First-principles data

Task: estimate the DFT (r2SCAN) result for Cr7Ru [I4/mmm] (remark: doubtful).
Answer: magnetic moment 0.25 μB/atom